Formula & Space group & Case & Method & Energy of formation [eV] \\
\hline
half-Heusler BiMgLi & F-43m & neutral Vac_Bi, 24-atom supercell, referenced to the pure elements & PBEsol & 2.78 \\
Hf2TiCN2 & P3m1 & neutral N vacancy (next to 6 Hf), 24-atom cell, from the pure elements & PET-MAD-S 1.6 (machine-learned potential) & 3.80 \\